Calculated properties

crystal  case  functional  remark  result
gas-phase dissociative ionization e⁻ + AlMe2(tBu) → AlMe2⁺ + tBu + 2 e⁻  -  r²SCAN-D4//ωB97X-D3(BJ)  not checked against measurements  thermochemical threshold energy at 0 K 8.86 eV
an O vacancy near the interface of GeO2 on Ge(001)  4.9 Å into the amorphous GeO2 from interface 2, at a site bonded to 2 Ge  HSE06  one site in one model; one charge is only metastable; not converged with the cell's size; this method missed its lab check  transition level above valence band of amorphous GeO2 (+2/0) 3.28 eV; transition level below conduction band of amorphous GeO2 (+2/0) 1.91 eV; transition level above valence band of Ge (+1/0) -0.05 eV; transition level below conduction band of Ge (+1/0) 0.71 eV; transition level above valence band of amorphous GeO2 (+1/0) 3.26 eV; transition level below conduction band of amorphous GeO2 (+1/0) 1.92 eV